DFT results

ZnNbF6 (P21/c) / r²SCAN (remark: the magnetic order is undecided) / net spin moment 0.12 μ_B/atom
Ag2ScRuO5 (#62) / r²SCAN / heat of formation -1.36 eV atom⁻¹
Co6Si2B(21-30) (#189) / r²SCAN / specific surface energy 2.43 J/m2
Mg2Fe2O5 (#164) / r²SCAN / incompressibility 96 GPa
CrFe2P3 (#14) / r²SCAN / incompressibility 154 GPa
MgAl2(CN2)4 (#166) / r2SCAN+rVV10 / mass density 2.32 g/cc / formation energy with respect to competing phases 155 meV per atom / crystal binding energy relative to isolated atoms 5.75 eV atom⁻¹
ZnSc2CrO6 (#2) / r2SCAN+U / calculated bandgap 0.72 eV
SrMg2Sb2(01-12) (#164) / r²SCAN / specific surface energy 0.62 J/m2